{"compound": "In₈N₃P₂As₃", "space_group": "Pm, monoclinic", "method": "HSE", "calculated energy gap between occupied and unoccupied states [eV]": 0.038}
{"compound": "HgPb₂Br₄", "space_group": "C2/m, monoclinic", "system": "(001)-oriented surface, film thickness 21.7 Å", "method": "PBEsol+D3", "remark": "doubtful: it includes the strain energy of another functional's geometry", "surface formation energy [J m-2]": 0.30}